DFT results

With PET-OMat-S (machine-learned potential), we obtain for Hf4Ru3Co [Pmmm, no. 47] ((001) biaxial strain, ε = +0.5%) a volume per atom of 16.9 Å^3/atom.